Calculated properties

With HSE06 on r2SCAN geometries, we obtain for Be_i at the Ga-terminated core of the 30° Shockley partial in GaAs (gallium monoarsenide) in F-43m (Burgers vector 1/6⟨112⟩, line along ⟨110⟩, glide plane (111), core structure: glide set, with its core atoms paired along the line, one defect per 16.0 Å of line) (remark: not checked against measurements; includes the potential of a charged line, which depends on the cell) a (+2/0) transition level above the bulk valence band maximum for the defect at the dislocation core of 0.75 eV.
Calculations on the band of the antisymmetric Si-C stretch of CH3 bonded to Si (mixed with the rock of CH3 bonded to Si; 2 modes per cell) at the reacting site after the step O-H* + SiMe3(NMe2) → O-SiMe3* + HNMe2 on O-capped TiN(111), 1 ML O at next-layer N sites, H on one O in three (slab model with a cell area of 0.9 nm²) with rev-vdW-DF2 (remark: such values missed their lab check in r2SCAN+rVV10; an idealized termination; the product may have lower forms) yield an intensity-weighted band centre (harmonic) of 671 cm-1.